Computed values

Formula & Symmetry & System & Functional & Result \\
\hline
FeCoB$_{2}$ & Pmc2$_{1}$ & - & PBE & cell parameter a 3.007 Å; length of lattice vector b 3.942 Å; cell parameter along the c axis 5.295 Å; crystal density 7.217 g/cc; average nearest-neighbor distance 1.958 Å; shortest nearest-neighbor distance 1.818 Å \\
NaLiTa2O6 & R3 & Mg substituting for Na, 1 in 4 & PBE & cell parameter a 5.361 Å; cell parameter along the c axis 13.88 Å; mean dopant–neighbour distance over the 6 closest atoms 2.196 Å; volume change per atom -1.409 % \\